MoAlB MAB phase (space group Cmcm, no. 63) | PBEsol | density of states within about 0.4 eV of the Fermi level 0.228 states/eV per atom
BiGaO3 (space group R32, no. 155) | r²SCAN+rVV10 | theoretical band gap 1.78 eV
FeNbSe4 (space group P-6m2, no. 187), v_Fe^{×} defect, 24-site supercell | PBE+D3(BJ) (remark: doubtful) | density of states within about 0.4 eV of the Fermi level 0.615 states/eV per atom
α-quartz GeO2, (0001) facet, slab thickness = 9.5 Å | PBE | theoretical smallest direct gap 3.440 eV [experiment: bulk GeO2 (hexagonal, quartz type, P3121): band gap = 6.6 eV]